- InK2SbI6 [R3]: PET-OMAD-S (machine-learned potential) elastic stiffness constant C44 3.64 GPa, Poisson's ratio (Voigt–Reuss–Hill average) 0.404, isotropic aggregate VP 1.854 km s⁻¹, isotropic aggregate VS 0.745 km s⁻¹, θD from the mean sound velocity 71.15 K
- Nb2TaSe6H3 [Cm], Cm order with 33% unlike pairs: r2SCAN+D3(BJ) energy relative to the Cm ordering with 67% unlike pairs 0.387 meV atom⁻¹
- Ga5AlN2Sb4 [C2]: r2SCAN average distance from the N site to its 4 nearest neighbors 2.016 Å
- CuThPO [P4/nmm], -2% biaxial strain in the (110) plane: MACE-MPA-0 (machine-learned potential) energy relative to the unstrained structure 8.167 meV atom⁻¹, mean in-plane stress σ∥ (positive = tensile) -4.245 GPa
- SnPt6Ta [P4/mmm], -4.5% biaxial strain in the (001) plane: PBEsol D(E) averaged from about 0.2 eV below to about 0.2 eV above EF 0.632 states/eV per atom, energy relative to the unstrained structure 82.20 meV atom⁻¹, mean in-plane stress σ∥ (positive = tensile) -20.05 GPa
- C14H14N4O4 [P-1], +4.5% biaxial strain in the (100) plane: GAM (remark: doubtful) electron effective mass 8.39 m₀
- NbTlBa2O6 [R-3]: LDA (remark: doubtful) direction-averaged hole mass mh (harmonic mean) 0.698 m₀
- SnAu2SrBa [Imm2], Imm2 order with 47% unlike pairs: N12 D(E) averaged from about 0.4 eV below to about 0.4 eV above EF 0.399 states/eV per atom